orthorhombic vanadium monohydride (VH) (space group No. 66) was studied in PBEsol, where its electrical resistivity at 300 K equals 12.5 micro-ohm cm.

hexagonal C2InSSc4 (space group No. 187) was studied in r2SCAN, where its electrical resistivity at 300 K equals 37.2 micro-ohm cm.

monoclinic Cu3InY2 (space group No. 8) was studied in r2SCAN, where its electrical resistivity at 300 K equals 58.4 micro-ohm cm.

Within PBEsol, trigonal CGaHfTa (space group No. 164) is found to have an electrical resistivity at 300 K of 31.2 micro-ohm cm.